Al7BN8 (space group Cm), Gd on Al's site, an ordered alloy, on the 4b site with 4 N neighbours at a mean 1.90 Å
functional: HSE06
distance from the Gd atom to its nearest neighbour, N (charge -2): 2.21 Å
displacement of the Gd atom from the lattice site (charge -2): 0.11 Å